* AlMgS7Y3 [P6_3, hexagonal], holes: r2SCAN + spin-orbit coupling thermoelectric power at 600 K and a carrier density of 1e+18 cm⁻³ 629 μV K⁻¹, thermoelectric power at 600 K and a carrier density of 1e+19 cm⁻³ 432 μV K⁻¹, thermoelectric power at 600 K and a carrier density of 1e+20 cm⁻³ 243 μV K⁻¹, thermoelectric power at 600 K and a carrier density of 1e+21 cm⁻³ 83 μV K⁻¹